First-principles data

[DFT (r2SCAN)] Pb3Zr2TiO9 (P3m1): computed E_gap = 3.21 eV
[hybrid DFT (HSE06)] monoclinic SiTeS (P21/c): computed E_gap = 2.23 eV
[DFT-PBEsol] orthorhombic Ni2CoTi (Amm2): computed E_gap = 0.00 eV
[HSE06+D3] tetragonal DySeF (P4/nmm) (remark: 4f levels left out): computed E_gap = 1.59 eV